{"compound": "SeOBr₂", "space_group": "P2₁/c", "measured": "SeOBr2 (phase not stated): formation enthalpy -140 kJ/mol (298.15 K)", "method": "r²SCAN+D4", "formation enthalpy [eV per atom]": -0.3}
{"compound": "Au₂CaSrSi₂", "space_group": "P-3m1", "method": "r²SCAN", "formation enthalpy [eV per atom]": -0.7}
{"compound": "MnLi₂F₅", "space_group": "P-1", "method": "r²SCAN+rVV10", "formation enthalpy [eV per atom]": -3.0}
{"compound": "NiWP", "space_group": "Pnma", "method": "r²SCAN", "formation enthalpy [eV per atom]": -0.3}
{"compound": "Ni₂Rb₃Cs₄F₁₁", "space_group": "I4/mmm", "method": "r²SCAN+U", "formation enthalpy [eV per atom]": -2.8}
{"compound": "Na2CrO3", "space_group": "Fddd", "method": "r²SCAN", "formation enthalpy [eV per atom]": -2.0}
{"compound": "HgTi2N2Cl4", "space_group": "P21/c", "method": "r²SCAN+rVV10", "formation enthalpy [eV per atom]": -1.5}
{"compound": "B₂Te₂O₇", "space_group": "C2", "method": "r²SCAN", "formation enthalpy [eV per atom]": -1.7}
{"compound": "AgHoSe₂", "space_group": "P2₁/c", "method": "r²SCAN", "formation enthalpy [eV per atom]": -1.3}
{"compound": "AlTiRh₂", "space_group": "P6₃/mmc", "method": "r²SCAN", "formation enthalpy [eV per atom]": -0.8}
{"compound": "LiRuB", "space_group": "P-421m", "method": "r²SCAN", "formation enthalpy [eV per atom]": -0.3}
{"compound": "VFe₄O₈", "space_group": "C2/m", "method": "r²SCAN+U", "formation enthalpy [eV per atom]": -1.8}
{"compound": "AlLaI", "space_group": "P-3m1", "method": "r²SCAN+rVV10", "formation enthalpy [eV per atom]": -1.1}
{"compound": "EuCl3", "space_group": "P63/m", "measured": "formation enthalpy -936 kJ/mol (298 K)", "method": "r²SCAN", "formation enthalpy [eV per atom]": -2.3}
{"compound": "TiZrSc₇", "space_group": "Ama2", "method": "r²SCAN", "formation enthalpy [eV per atom]": 0.0}
{"compound": "CuBaTeF", "space_group": "P4/nmm", "method": "r²SCANh", "formation enthalpy [eV per atom]": -2.2}
{"compound": "MoCuRb₂Cl₆", "space_group": "P-3m1", "method": "r²SCAN+U", "formation enthalpy [eV per atom]": -1.6}
{"compound": "NaLi2DyI6", "space_group": "C2", "method": "r²SCAN+rVV10", "formation enthalpy [eV per atom]": -1.5}
{"compound": "B1 PbTe", "measured": "formation enthalpy -73.2 kJ/mol (B1, 298 K)", "method": "r²SCAN+rVV10", "formation enthalpy [eV per atom]": -0.5}
{"compound": "MnLiF₄", "space_group": "P2₁/c", "method": "r²SCAN+U+rVV10", "formation enthalpy [eV per atom]": -2.9}
{"compound": "Mn₂NaO₄", "space_group": "P4₁22", "method": "r²SCAN", "formation enthalpy [eV per atom]": -2.0}
{"compound": "Li2PtSn", "space_group": "F-43m", "method": "r²SCAN+rVV10", "formation enthalpy [eV per atom]": -0.7}
{"compound": "Sn₂Pt₂La", "space_group": "P4/nmm", "method": "r²SCAN", "formation enthalpy [eV per atom]": -1.0}
{"compound": "KF", "space_group": "Fm-3m", "measured": "formation enthalpy -563 kJ/mol (298 K)", "method": "r²SCAN+U", "formation enthalpy [eV per atom]": -2.9}